crystal; space group; functional; remark; formation enthalpy [eV/atom]
Cs2NaLiSe2; P-4m2; r2SCAN; -; -1.34
SrPdGa3; I4mm, no. 107; r2SCAN; -; -0.63
Rb2Na2HgAs2; R-3m; LAK; -; -0.42
Ti2NbZn; I4/mmm; PET-OMat-S (machine-learned potential); -; -0.09
RbAlPH; P63mc, no. 186; PBEsol; -; -0.48
Pb3MgS4; Amm2, no. 38; TPSS; doubtful: it includes the strain energy of another functional's geometry; -0.70
MgAg2SnS4; I-42m, no. 121; PET-OMAD-S (machine-learned potential); -; -0.54
Nb6WZn; I4/mmm; PET-OMat-S (machine-learned potential); -; 0.05
Zn3SnSe4; I-42m; PBEsol; -; -0.46
Sn5PbTe6; P-31m, no. 162; LDA; doubtful: it includes the strain energy of another functional's geometry; -0.20
NiPd4Al5; P4/mmm, no. 123; PBEsol; -; -0.84
Ba2HfOS3; Immm, no. 71; MACE-MPA-0 (machine-learned potential); -; -2.30